Calculated properties

Ta_Al substitutional defect at the 180° DW on (11-20) in wz-AlN, the armchair inversion boundary, charge +2, one defect per 107 Å² of wall / r2SCAN+rVV10 (remark: not checked against measurements; uncorrected for its images' field, which can attract the wall) / energy of attraction between the defect and the domain wall (negative if they repel) 0.018 eV / abs(E_domain 1 − E_domain 2) of the defect 0.000 eV